DFT results

Ca2AuBi in Fm-3m by LDA (remark: without LO-TO splitting) → highest-frequency Γ mode without LO–TO splitting 181 1/cm